amorphous In-Zn oxide (In:Zn = 1:1), metal atom (of those within 4 Å) whose 1s level changes most at an O vacancy (charge +2) | r²SCAN ΔSCF (remark: not checked against measurements; a learned potential made the glass; without the cell's charged background, about 0.2 eV higher per unit of positive charge; some sites aren't minima in HSE06; some sites include a lasting rearrangement of the glass) | average In 3d binding energy shift for 7 sites occupied by In, with respect to the In average in the defect-free film: 0.11 eV | minimum In 3d core-level shift (CLS) across 7 In sites, referenced to the mean In binding energy in the defect-free film: -0.28 eV | maximum ΔE_B(In 3d) over 7 In-occupied sites, referenced to the mean for In in the defect-free film: 0.37 eV
low-density a-InGaZnO₄ model with ρ = 5.53 g·cm⁻³, O atom (neighbours Ga at 1.85 Å (which has 4 O), Zn at 2.00 Å (4 O), In at 2.06 Å (4 O); 2.88 Å from the defect) at interstitial H (charge -1; as H on metal; nearest metals Zn at 1.7 Å, In at 1.9 Å, Ga at 3.1 Å, Ga at 3.4 Å and Zn at 3.4 Å) | r²SCAN ΔSCF (remark: not checked against measurements; a learned potential made the glass; usually not the lowest form at this charge; without the cell's charged background, about 0.2 eV higher per unit of positive charge) | O 1s XPS binding energy shift vs. the mean over O atoms in the defect-free film: -0.50 eV
the gas-phase reaction WOF4(PH3) → WOF4 + PH3 | a collision-limit estimate on r²SCAN-D4//PBE0-D3(BJ) (remark: not checked against measurements) | log10 of the upper limit to the high-pressure-limit rate constant (s⁻¹) at 200 °C: 11.5 | log10 of the upper limit to the high-pressure-limit rate constant (s⁻¹) at 300 °C: 12.3 | log10 of the upper limit to the high-pressure-limit rate constant (s⁻¹) at 400 °C: 12.8
aq. reaction yielding SiH₃(NH₂) + Si(OH)₃(OP(O)(OH)₂) from H₃PO₄ + Si(OH)₃(NHSiH₃), in pure water, 1 M undissociated molecules, continuum solvation only | r²SCAN-D4/SMD//B3LYP-D4 (remark: checked against only a few measurements) | reaction Gibbs energy Δ_rG at 25 °C: -32.0 kJ/mol
clean Ru(0001) surface, reaction [C4H9N]H* + Hf(NMe2)4 → [C4H9N]Hf(NMe2)3* + HNMe2 (Hf(NMe2)4 = tetrakis(dimethylamido)hafnium) at a full inhibitor layer of butylamine (bound by BuNH2 → C4H10N* + ½ H2; 2.5 per nm²), 1.57 nm² supercell, gas pressure 10 Pa | transition-state theory on rev-vdW-DF2//r²SCAN+rVV10 (remark: not checked against measurements; an unconfirmed saddle; with estimated vibrations) | E_a(from adsorbed state, 250 °C) in the Arrhenius rate law: 0.93 eV | base-10 logarithm of the unimolecular rate constant from the adsorbed state in s⁻¹ at 250 °C: -0.4 | log10 of the reverse rate constant in s⁻¹ at 250 °C: 10.0 | log10 of the reaction probability at 250 °C: -12.6
Cl-terminated α-cristobalite SiO₂(101) (4.9 Cl nm⁻²), etch step (*O)3SiCl + HF(g) + H2O(g) → (*O)3SiF + HCl(g) + H2O(g) (HF replacing Cl, with H2O as the proton's relay), 1.63 nm² surface cell | rev-vdW-DF2//r²SCAN+rVV10 (remark: r2SCAN+rVV10 missed its lab check on barriers; a higher saddle may lie on the way) | activation energy from the adsorbed state: 0.78 eV | E_TS (relative to separated reactants): 0.04 eV | reverse activation barrier with respect to the adsorbed final state: 1.09 eV
gaseous SiHMe3, name: trimethylsilane | B2GP-PLYP-D3(BJ)//ωB97X-D3(BJ) (remark: not checked against measurements) | vertical ionization energy: 10.76 eV | AIE: 9.58 eV
amorphous HfO₂ surface with an OH density of 6.7 nm⁻², reaction O-H* + Hf(NEtMe)4 → O-Hf(NEtMe)3* + HNEtMe (Hf(NEtMe)4 = tetrakis(ethylmethylamido)hafnium) at a full inhibitor layer of bis(dimethylamino)dimethylsilane (bound by SiMe2(NMe2)2 + H* → SiC4H12N* + C2H7N; 1.7 per nm²), 1.19 nm² supercell | r²SCAN+rVV10 (remark: a surface atom is drawn up, over an unknown barrier; an unconfirmed saddle; one patch of a glass that a learned potential made) | reacting H–N bond distance at the saddle point: 1.49 angstrom | reacting Hf–O bond distance at the saddle point: 2.26 angstrom | reacting O–H bond distance at the saddle point: 1.11 angstrom | reacting Hf–N bond distance at the saddle point: 2.24 angstrom
the reaction Ti(NH)Br3* → TiNBr3* + H* on N/Ti-terminated TiN(100) | harmonic transition-state theory on r²SCAN+rVV10//rev-vdW-DF2 (remark: the same calculation in rev-vdW-DF2 missed its lab check on barriers) | log10(k_1/s⁻¹), forward step, T = 200 °C: -3.1 | log10(k_1/s⁻¹), forward step, T = 300 °C: -0.4 | log10(k_1/s⁻¹), forward step, T = 400 °C: 1.6 | log10 of the reverse rate coefficient in s⁻¹ per surface site at 300 °C, for unit coverages of the reacting species: 6.4
wurtzite zinc monoxide, Mg–vacancy defect pair (Mg_Zn–v_Zn), charge +1, spin 3/2, about Cs symmetry, nucleus: Zn with 4 O at 1.94 to 2.01 Å, 3.97 Å from the atom with the most spin, mean of 2 alike | hybrid DFT (HSE06) (remark: the isotropic part lacks core polarization) | smallest-magnitude principal value of the ⁶⁷Zn hyperfine tensor: -5.32 MHz | ⁶⁷Zn principal hyperfine coupling constant (intermediate in magnitude): -5.80 MHz | ⁶⁷Zn principal hyperfine coupling constant (largest in magnitude): -7.33 MHz
amorphous In-Ga oxide (In:Ga = 3:1), In atom (neighbours O at 2.04, 2.09, 2.13, 2.19 and 2.37 Å; nearest metal In at 3.24 Å; 2.88 Å from the defect) at interstitial H (charge +1; as a hydroxyl; nearest metals In at 2.5 Å, In at 2.7 Å, In at 2.7 Å, In at 2.9 Å and In at 3.2 Å) | LAK ΔSCF on r²SCAN geometries (remark: not checked against measurements; a learned potential made the glass; without the cell's charged background, about 0.2 eV higher per unit of positive charge) | In 3d XPS binding energy shift vs. the mean over In atoms in the defect-free film: 0.30 eV
amorphous In-Ga oxide (In:Ga = 1:2), O atom (bonded to 3 Ga; 2.29 Å from the defect) at an O vacancy holding two H (charge 0; as two H on metals; the missing O was bonded to 4 Ga; nearest metals Ga at 1.6 Å, Ga at 2.1 Å, Ga at 2.3 Å, Ga at 2.3 Å and Ga at 3.2 Å) | DFT (r2SCAN) (remark: not checked against measurements; a learned potential made the glass; with the core hole its sign may differ) | O 1s binding energy shift without final-state effects, relative to the O average in the defect-free film: 0.34 eV | change in the atom's initial-state O 1s binding energy on introducing the defect: 0.51 eV